Simulation summary

We ran r2SCAN+rVV10 on a (001) slab of ordered Cd0.5Zn0.5Sb2 in P41 and found that its γ_surf is 0.40 J/m².
When Cu3Hg2Ga3Sn4Se16 in P-4 is calculated with DFT-r2SCAN, the average volume per atom is 26.4 Å^3/atom.
When a (301) slab of NaZn9Ga2 in I41/amd is calculated with DFT-r2SCAN, the γ_surf is 0.81 J/m².
We ran Boltzmann equation in r2SCAN on Mg2Sn(CN2)N2 in P-3m1 (temperature: 300) and found that its κl,avg at T = 300 K (r²SCAN) is 12.5 W/mK, its lattice contribution to the thermal conductivity along the least conducting axis at 300 K, calculated by solving the BTE with the r²SCAN functional is 8.24 W/mK, its ratio of largest to smallest principal lattice thermal conductivity at 300 K from the phonon Boltzmann equation at the r²SCAN level is 1.78, its mean ratio of phonon line width to phonon frequency at 300 K (DFT-BTE, r2SCAN) is 1.85 % and its wave-like tunneling fraction of the lattice thermal conductivity at 300 K from the Boltzmann transport equation with r2SCAN is 2.35 %.
We ran DFT-r2SCAN on Ba3LaInP4 in R3m and found that its mass density is 4.58 g/cm³ and its energy of cohesion is 3.96 eV/atom.
When LaNb7O19 in P321 is calculated with r2SCANh, the net spin moment is 0.00 μB per atom.
When OsAsS in Pbca is calculated with r2SCAN+rVV10, the shear modulus is 136 GPa and the Young's modulus E is 330 GPa.
We ran DFT-r2SCAN on V2Fe3Ge3 in P-31m and found that its net spin moment is 1.04 μB per atom.
We ran DFT-r2SCAN on a (100) slab of GeSi11C12 in Pm and found that its γ_surf is 2.47 J/m².
We ran r2SCAN+rVV10 on K2InGaSn4 in Cc and found that its calculated direct band gap is 0.98 eV.
We ran the bands' velocities (r2SCAN, with PBEsol's spin-orbit correction) on Mg3Ta3Pd4 in P4/mmm (spin-orbit: if heavy) and found that its plasma frequency (r2SCAN, with any SOC correction) is 4.47 eV.
We ran DFT-r2SCAN on Zr3Ni3Sb4 in I-43d and found that its shear modulus is 69 GPa and its Young's modulus E is 176 GPa.
We ran r2SCAN+rVV10 on Cd2InAlSb2Te2 in C2 and found that its bulk modulus K is 45 GPa.
When a (10-10) slab of BiIrTe6 in R-3 is calculated with DFT-r2SCAN, the γ_surf is 0.24 J/m².
We ran DFT-r2SCAN on RbAuS in Cmcm and found that its net spin moment is 0.00 μB per atom.
When Ra3Ba3IrAu in R3 is calculated with DFT-r2SCAN, the E_form is -0.33 eV/atom.